Relaxed structures from a DFT study of the recoil ejection of AlF from the surface of initially bare α-Al2O3(0001), then modified (O replaced by 2 F: 5.1 per nm²)

They can include metastable forms, forms that only their symmetry keeps from distorting, and reference structures, such as a clean host or a free molecule. Many lattices were held, and may come from another functional. Learned potentials proposed many of the starting structures, and made any amorphous part.

A slab (56 Al, 14 F and 77 O atoms), relaxed in r2SCAN with the first 35 atoms held:
147
Lattice="12.5758 0 0 -6.2879 10.891 0 0 0 23.1" pbc="T T F"
Al 0.001 0 2
Al 8.085 1.556 2
Al 3.594 3.112 2
Al -0.897 4.668 2
Al 7.187 6.224 2
Al 2.696 7.78 2
Al -1.796 9.335 2
O 11.002 0.59 2.137
O 1.299 1.069 2.137
O 3.871 1.453 2.137
O 6.511 2.146 2.137
O 9.383 2.625 2.137
O -0.621 3.009 2.137
O 2.019 3.702 2.137
O 4.892 4.181 2.137
O 7.464 4.565 2.137
O -2.472 5.258 2.137
O 0.401 5.737 2.137
O 2.972 6.121 2.137
O 5.612 6.814 2.137
O -4.091 7.293 2.137
O -1.519 7.677 2.137
O 1.121 8.369 2.137
O 3.994 8.848 2.137
O 6.565 9.233 2.137
O -3.37 9.925 2.137
O -0.498 10.404 2.137
O 2.074 10.789 2.137
Al 5.391 1.038 3.002
Al 0.899 2.594 3.002
Al 8.984 4.149 3.002
Al 4.492 5.705 3.002
Al 0.001 7.261 3.002
Al -4.491 8.817 3.002
Al 3.594 10.373 3.002
Al 2.691 0.52 3.278
Al 10.782 2.072 3.279
Al 6.289 3.628 3.268
Al 1.798 5.184 3.269
Al -2.694 6.745 3.272
Al 5.395 8.304 3.275
Al 0.9 9.854 3.271
O 4.277 0.066 4.286
O 6.79 0.546 4.273
O 9.6 0.927 4.285
O -0.216 1.623 4.285
O 2.303 2.112 4.278
O 5.109 2.489 4.287
O 7.867 3.168 4.287
O 10.379 3.662 4.281
O 0.608 4.042 4.281
O 3.381 4.736 4.271
O 5.899 5.233 4.273
O 8.696 5.594 4.275
O -1.116 6.291 4.266
O 1.403 6.793 4.279
O 4.216 7.162 4.278
O 6.971 7.854 4.271
O -3.094 8.343 4.271
O -0.28 8.716 4.29
O 2.483 9.398 4.281
O 4.992 9.895 4.296
O -4.778 10.271 4.285
Al 8.094 1.532 5.149
Al 7.197 6.246 5.125
Al 2.705 7.792 5.138
Al 0.002 0.003 5.188
Al 3.588 3.113 5.166
Al -0.909 4.668 5.154
Al -1.817 9.326 5.16
Al 5.374 1.014 5.598
Al 0.877 2.577 5.605
Al 8.989 4.129 5.603
Al 4.53 5.728 5.584
Al -0.012 7.275 5.585
Al -4.494 8.849 5.631
Al 3.624 10.376 5.632
O 6.714 1.969 6.44
O 2.215 3.584 6.437
O 4.703 4.105 6.447
O -2.292 5.148 6.438
O 0.21 5.638 6.414
O 2.984 6.324 6.423
O 8.326 7.202 6.439
O 8.361 0.061 6.472
O 11.2 0.507 6.491
O 1.123 0.965 6.466
O 3.912 1.689 6.503
O 9.185 2.506 6.494
O -0.621 3.233 6.513
O 7.433 4.771 6.463
O 5.825 6.729 6.464
O -1.522 7.901 6.451
O 1.333 8.248 6.509
O 3.807 8.724 6.502
O 6.567 9.454 6.494
O -3.176 9.834 6.478
O -0.695 10.293 6.475
Al 6.281 3.535 7.206
Al 1.789 5.167 7.185
Al 2.701 0.557 7.426
Al -2.682 6.726 7.425
Al 0.84 9.831 7.351
Al 5.388 8.33 7.5
Al 10.784 2.074 7.554
Al 8.127 1.519 7.731
Al -0.955 4.666 7.74
Al 7.258 6.315 7.656
Al 2.781 7.694 7.71
Al -1.782 9.341 7.741
Al -0.005 0.007 7.772
Al 3.661 3.099 7.817
F 7.048 0.352 8.536
O -1.288 6.23 8.547
F 6.791 7.762 8.548
F -2.871 8.215 8.546
F -4.739 10.524 8.545
O 9.604 1.078 8.627
O 2.482 2.01 8.599
O 5.236 2.984 8.627
O 7.63 3.09 8.591
O 0.661 4.302 8.576
F 6.036 5.361 8.607
O 8.695 5.809 8.552
O 1.571 6.64 8.582
O 4.25 7.264 8.647
O -0.228 8.884 8.612
O 5.157 9.791 8.62
F -2.254 10.819 8.562
O -0.324 1.571 8.681
O 10.481 3.603 8.666
O 3.132 4.683 8.663
F 2.427 9.295 8.655
Al -0.03 7.24 9.114
Al 0.97 2.615 9.15
Al 8.928 4.209 9.158
Al 3.734 10.447 9.354
Al 4.402 5.705 9.452
Al 1.707 5.21 9.845
Al 6.343 3.243 10
F 7.942 4.201 10.64
F 5.273 4.647 10.645
F 0.405 6.278 10.618
F 1.447 3.566 10.668
F 3.08 5.911 10.752
F 3.513 10.26 10.975
F 6.342 2.067 11.151
